First-principles data

compound & system & method & remark & energy change of the reaction (products minus reactants) [eV] \\
\hline
regular Si-N bond near the interface of Si2N2O on Si(001) & 2.2 Å into the amorphous Si2N2O from interface 1, total charge 0, reaction: Si-N + HF → Si-F + H-N & RPBE & one path at one site in one model; the bonds that change differ from those named; may include a change elsewhere in the stack; not checked against measurements & -1.53 \\
Si dangling bond back-bonded to three C atoms near the SiO2/4H-SiC(11-20) interface & 0.8 Å into the 4H-SiC from interface 2, total charge 0, reaction: Si-H → bare Si + H in a nearby bond & RPBE & one path at one site in one model; the bonds that change differ from those named; an end point may not be fully relaxed; the path dips below its end; the same calculation in HSE06 missed its lab check & 2.65 \\
a Si dangling bond (backed by two Si and one O) near the interface of HfSiO4 on Si(001) & 0.6 Å into the Si from interface 2, the lower (001) face of Si against HfSiO4, total charge 0, reaction: Si• + HF → Si-F + H & HISS & one path at one site in one model; the released atom ends up bonded, not free; an end point may not be fully relaxed; the path dips below its start; not checked against measurements & -0.70 \\
vacant oxygen site near the boundary between amorphous Al2O3 and the (-201) face of β-phase Ga2O3 & 1.1 Å into the amorphous Al2O3 from interface 1, total charge +2, reaction: H in the O vacancy + H on a nearby anion → the vacancy + H2 & r²SCAN & one path at one site in one model; the reactants have a lower arrangement; the products have a lower arrangement; not checked against measurements & 0.28 \\
Si dangling bond back-bonded to one Ge, one O and one Si near the interface of HfO2/SiO2 on Si0.75Ge0.25(001) pseudomorphically strained to Si & 0.6 Å into the Si0.75Ge0.25 from interface 1, the upper (001) face of Si0.75Ge0.25 against SiO2, total charge 0, reaction: Si-F + H2O → Si-OH + HF & r²SCAN & one path at one site in one model; not checked against measurements & 1.87 \\
As dangling bond (backed by one Al, one Ga and one In) near the interface of Al$_{2}$O$_{3}$ on As-terminated In$_{0.5}$Ga$_{0.5}$As(001) & 1.0 Å into the In0.5Ga0.5As from interface 2, the lower As-terminated (001) face of In0.5Ga0.5As against Al2O3, total charge 0, reaction: As-H + H2O → As-OH + H2 & HISS & one path at one site in one model; an end point may not be fully relaxed; the path dips below its start; not checked against measurements & 1.25 \\
an N vacancy near the interface of Si3N4 on Si(001) & 2.1 Å into the amorphous Si3N4 from interface 1, total charge +1, reaction: among the atoms of the N vacancy + H2, a step that breaks Si-Si and H-H and forms Si-H and Si-H & HISS & one path at one site in one model; not checked against measurements & -1.48 \\
N dangling bond bonded to two Ga and one Al, close to the interface of Si3N4 on polar Al0.25Ga0.75N faces & 1.0 Å into the Al0.25Ga0.75N from interface 2, the N face, (000-1), of Al0.25Ga0.75N against Si3N4, total charge 0, reaction: N-H + H′2 → N-H′ + HH′ & RPBE & one path at one site in one model; an end point may not be fully relaxed; the path dips below its end; not checked against measurements & 0.00 \\
three-coordinated Si defect (2 × N, 1 × O neighbors) near the interface of Si(001) with Si4O5N2 & 4.1 Å into the amorphous Si4O5N2 from interface 1, total charge 0, reaction: Si-H + HF → Si-F + H2 & HISS & one path at one site in one model; an end point may not be fully relaxed; the path dips below its end; the products have a lower arrangement; not checked against measurements & -0.82 \\
O-vacancy defect near the interface of an amorphous HfO2 film on amorphous InGa3Zn2O8 & 5.5 Å into the amorphous HfO2 from interface 2, total charge 0, reaction: the O vacancy + H2 → 2 H on its cations & r2SCAN+rVV10 & one path at one site in one model; the start was held apart, and is no minimum; the H2 is bound to the site; may include a change elsewhere in the stack; not checked against measurements & -2.07 \\
Si•(O₂Si) dangling bond near the Si(111)/SiO2 boundary & 1.4 Å into the amorphous SiO2 from interface 1, total charge 0, reaction: Si• + NH3 → Si-NH2 + H & r2SCAN+rVV10 & one path at one site in one model; the released atom ends up bonded, not free; an end point may not be fully relaxed; the path dips below its end; not checked against measurements & -0.76 \\
a regular Ge-Ge bond near the interface of GeO2 on Ge(001) & 1.1 Å into the Ge from interface 1, total charge 0, reaction: Ge-Ge + HF → Ge-F + H-Ge & RPBE & one path at one site in one model; not checked against measurements & 1.45 \\
O-vacancy defect near the interface of an amorphous HfO2 film on amorphous In2O3 & 5.4 Å into the amorphous HfO2 from interface 1, total charge +2, reaction: H in the O vacancy + H on a nearby anion → the vacancy + H2 & HSE06 & one path at one site in one model; an end point may not be fully relaxed; may include a change elsewhere in the stack; not checked against measurements & 0.77 \\
regular Si-Si bond near the interface of SiO2 on relaxed Si0.25Ge0.75(001) & 0.7 Å into the Si0.25Ge0.75 from interface 2, total charge 0, reaction: Si-Si + H2 → Si-H + H-Si & r²SCAN & one path at one site in one model; not checked against measurements & -0.39 \\
Si dangling bond back-bonded to three C atoms near the Al2O3/4H-SiC(0001) interface & 0.9 Å into the 4H-SiC from interface 1, the Si face, (0001), of 4H-SiC against Al2O3, total charge 0, reaction: Si• + H2 → Si-H + H & r²SCAN & one path at one site in one model; the end was held apart, and is no minimum; the H2 is bound to the site; the same calculation in HSE06 missed its lab check & 0.23 \\
regular Al-O bond near the a-Al2O3/a-InGaZnO4 interface & 0.3 Å into the amorphous InGaZnO4 from interface 1, total charge 0, reaction: among the atoms of Al-O + H2, a step that breaks In-O, Zn-O, Zn-O and H-H and forms Zn-O, Zn-H, Zn-O and O-H & HSE06 & one path at one site in one model; not checked against measurements & 0.82 \\
O-vacancy defect near the interface of an amorphous HfO2 film on amorphous InGaZn4O7 & 6.6 Å into the amorphous InGaZn4O7 from interface 2, total charge +1, reaction: H in the O vacancy → the vacancy + H on a nearby anion & HISS & one path at one site in one model; an end point may not be fully relaxed; the path dips below its start; the products have a lower arrangement; not checked against measurements & 0.37 \\
regular Zn-O bond near the a-HfO2/a-InGaZnO4 interface & 0.4 Å into the amorphous HfO2 from interface 1, total charge 0, reaction: Zn-O + H2 → Zn-H + H-O & r2SCAN+rVV10 & one path at one site in one model; the reactants have a lower arrangement; the products have a lower arrangement; not checked against measurements & 0.39 \\
a regular Si-O bond near the interface of amorphous SiO2 on amorphous InGaZnO4 (model 2) & 2.1 Å into the amorphous SiO2 from interface 1, total charge 0, reaction: Si-O + a free H atom → Si• + H-O & HISS & one path at one site in one model; an end point may not be fully relaxed; the path dips below its start; the path dips below its end; not checked against measurements & 0.45 \\
single nitrogen vacancy close to the hBN/1L MoS2 heterointerface & 1.8 Å into the h-BN from interface 1, total charge +2, reaction: H in the N vacancy → the vacancy + H on a nearby anion & HISS & one path at one site in one model; not checked against measurements & 0.84 \\
regular Al-O bond near the a-Al2O3/a-SiO2 interface & 0.6 Å into the amorphous Al2O3 from interface 1, total charge 0, reaction: Al-O + H2O → Al-OH + H-O & HISS & one path at one site in one model; the bonds that change differ from those named; an end point may not be fully relaxed; the path dips below its end; not checked against measurements & 0.93 \\
Ga dangling bond back-bonded to three N atoms near the SiO2/GaN(1-100) interface & 0.7 Å into the GaN from interface 2, total charge 0, reaction: Ga• + H2 → Ga-H + H & RPBE & one path at one site in one model; the end was held apart, and is no minimum; not checked against measurements & 1.47 \\
regular Si-N bond near the interface of Si3N4 on the polar faces of GaN & 1.1 Å into the amorphous Si3N4 from interface 2, the N face, (000-1), of GaN against Si3N4, total charge 0, reaction: Si-N + H2O → Si-OH + H-N & r2SCAN+rVV10 & one path at one site in one model; the bonds that change differ from those named; an end point may not be fully relaxed; may include a change elsewhere in the stack; the path dips below its end; not checked against measurements & -0.04 \\
SiO2/Si0.75Ge0.25(001) interface with the Si0.75Ge0.25 strained to Si & Si dangling bond (backed by two Si and one Ge, a model of the Pb1 centre) near the interface, 1.0 Å into the Si0.75Ge0.25 from interface 1, total charge 0, reaction: Si-H + HF → Si-F + H2 & RPBE & one path at one site in one model; the reactants have a lower arrangement; the products have a lower arrangement; not checked against measurements & 0.18 \\
an O vacancy near the interface of amorphous ZrO2 on amorphous SiO2 & 1.2 Å into the amorphous ZrO2 from interface 1, total charge +1, reaction: H in the O vacancy → the vacancy + H on a nearby anion & r²SCAN & one path at one site in one model; an end point may not be fully relaxed; may include a change elsewhere in the stack; the path dips below its start; the products have a lower arrangement; not checked against measurements & 2.45 \\
O-vacancy defect near the interface of an amorphous ZrO2 film on amorphous Al2O3 & 0.1 Å into the amorphous Al2O3 from interface 1, total charge 0, reaction: the O vacancy + H2 → 2 H on its cations & RPBE & one path at one site in one model; the start was held apart, and is no minimum; the H2 is bound to the site; not checked against measurements & -1.09 \\
a regular Hf-O bond near the interface of orthorhombic Hf0.5Zr0.5O2(100) on amorphous SiO2 & 0.2 Å into the orthorhombic Hf0.5Zr0.5O2 from interface 1, total charge 0, reaction: among the atoms of Hf-O + H2O, a step that breaks Hf-O, O-Si and O-H and forms O-H & r2SCAN+rVV10 & one path at one site in one model; not checked against measurements & 0.24 \\
regular Al-O bond near the a-Al2O3/a-InGaZn4O7 interface & 1.3 Å into the amorphous Al2O3 from interface 2, total charge 0, reaction: among the atoms of Al-O + HF, a step that breaks Ga-O, In-O, Zn-F, Zn-O, O-Al, O-H, Al-O and Al-O and forms In-O, Zn-O, O-Al, O-H, O-Al, Al-O, Al-F and Al-F & HISS & one path at one site in one model; not checked against measurements & 0.57 \\
As DB (backed by 2 Ga) near the Al2O3/GaAs(001) interface (As-terminated GaAs) & 0.7 Å into the GaAs from interface 1, the upper As-terminated (001) face of GaAs against Al2O3, total charge +1, reaction: As-H + H in a bond of the channel → bare As + H2 & r²SCAN & one path at one site in one model; the bonds that change differ from those named; an end point may not be fully relaxed; the path dips below its start; the reactants have a lower arrangement; not checked against measurements & -0.77 \\
an O vacancy near the interface of monoclinic HfO2(001) on amorphous SiO2 & 0.2 Å into the monoclinic HfO2 from interface 1, total charge +1, reaction: H in the O vacancy → the vacancy + H on a nearby anion & r²SCAN & one path at one site in one model; not checked against measurements & 1.62 \\
threefold-coordinated Si atom with one dangling bond and three Si neighbours, near the interface between Al2O3 and Si(001) & 0.9 Å into the Si from interface 1, the upper (001) face of Si against Al2O3, total charge 0, reaction: Si• + HF → Si-F + H & RPBE & one path at one site in one model; the start was held apart, and is no minimum; the released atom ends up bonded, not free; the path dips below its start; not checked against measurements & 0.14 \\
normal Si–Si bond in the vicinity of the Si0.5Ge0.5(001)/SiO2 interface (Si0.5Ge0.5 at the in-plane lattice constant of Si) & 1.6 Å into the Si0.5Ge0.5 from interface 1, total charge 0, reaction: among the atoms of Si-Si + H2O, a step that breaks Si-Si and O-H and forms Si-O, Si-H and Si-O & r²SCAN & one path at one site in one model; not checked against measurements & 0.28 \\